Computed values

crystal, space group, theory, room-temperature resistivity [uOhm cm]
strontium gold silicide (SrAu₂Si₂), "I4/mmm, No. 139", r2SCAN, 17
CoGaGe, P4/nmm, PBEsol, 23
yttrium aluminum carbide (YAlC), "Cmcm, No. 63", r2SCAN, 22
Sc₅GeS₄, "I4/m, No. 87", r2SCAN, 25
titanium copper phosphide (TiCu₂P₂), "P3̄m1, No. 164", r2SCAN, 30
barium nickel phosphide (BaNi₂P₂), "I4/mmm, No. 139", r2SCAN, 33
nickel aluminum silicide (Ni₂AlSi), "P6₃/mmc, No. 194", r2SCAN, 6
lanthanum palladium silicide (LaPd₂Si₂), "I4/mmm, No. 139", r2SCAN, 17